1. BaSn₂P₂ (R-3m): DFT (r2SCAN) ΔE_f -0.59 eV/atom
2. Ta2Ni2Ru (I4/mmm): DFT (r2SCAN) computed energy band gap 0.00 eV
3. Sc4MnSi4 (C2/m): DFT-PBE cell volume per atom 17.4 Å³ per atom
4. Mg4ReN5 (P-1): DFT-PBEsol calculated density 4.57 g cm⁻³
5. YPt₄Al₄ (R-3m): DFT (r2SCAN) computed energy band gap 0.00 eV
6. Cs2CrVF6 (I4/mmm): r2SCAN+U bulk modulus 52 GPa
7. LiBeF3 (P21/c): r2SCAN0 net magnetization 0.00 μB/atom
8. CsCr₃O₈ (C2/m): DFT (r2SCAN) largest site-resolved magnetic moment 2.23 μ_B, magnetization 0.00 T, FM stabilisation energy against the most favourable competing order -14 meV per magnetic atom
9. LiCrVTe₃ (R-3): r2SCAN+rVV10 largest site-resolved magnetic moment 3.34 μ_B, magnetization 0.51 T, FM stabilisation energy against the most favourable competing order 3 meV per magnetic atom
10. Sc₂IrO₆ (P-31m): DFT (r2SCAN) largest site-resolved magnetic moment 0.96 μ_B, magnetization 0.00 T
11. CHNCl₄ (P-1): r2SCAN+D4 cell volume per atom 20.2 Å³ per atom
12. Cs₂MgNiH₆ (I4/mmm): r2SCAN+rVV10 cell volume per atom 13.9 Å³ per atom
13. MgCd₃Te₄ (R3m): r2SCAN+D3 ΔE_f -0.66 eV/atom
14. RbNaPtC₂ (P2₁/m): r2SCAN+rVV10 modulus of rigidity (G) 21 GPa, modulus of elasticity in tension 55 GPa
15. BaCa2MgSi2O8 (P-3): hybrid DFT (HSE06) computed smallest direct band-gap energy E_g,dir 7.05 eV, calculated density 4.07 g cm⁻³, decomposition energy ΔE_d (compound minus competing phases) 12 meV/atom
16. FeAlTa₂O₈ (P2/m): r2SCAN+U largest site-resolved magnetic moment 4.02 μ_B, magnetization 0.00 T, FM stabilisation energy against the most favourable competing order -2 meV per magnetic atom
17. OsSBr₉ (R3): r2SCAN with spin-orbit coupling, self-consistent MCA constant K from self-consistent r2SCAN calculations 2.12 MJ/m³, magnetocrystalline anisotropy energy (MAE) per magnetic atom from self-consistent r²SCAN calculations 4.923 meV
18. Tl₂CuBeF₆ (C2/c): DFT (r2SCAN) ΔE_f -2.40 eV/atom
19. MgAlCrO₄ (P-4m2): r2SCANh net magnetization 0.00 μB/atom
20. CsMnO₂(OH) (Cmcm): r2SCAN+U calculated density 4.61 g cm⁻³, decomposition energy ΔE_d (compound minus competing phases) 122 meV/atom
21. MgB₂C₂ (Pnma): DFT (r2SCAN) modulus of rigidity (G) 106 GPa, modulus of elasticity in tension 234 GPa
22. Fe₄F₁₃ (P4/mmm), transition: Néel: r2SCAN+U fit to orders, Monte Carlo T_N (fit to magnetic configurations) 436 K
23. Na₂SnN₂ (P-3m1): r2SCAN+rVV10 calculated density 3.94 g cm⁻³, decomposition energy ΔE_d (compound minus competing phases) 217 meV/atom, E_coh 3.07 eV/atom, DOS(E_F) 0.33 per eV per atom
24. LiBaVO₄ (I-4): r2SCAN+rVV10 ΔE_f -2.91 eV/atom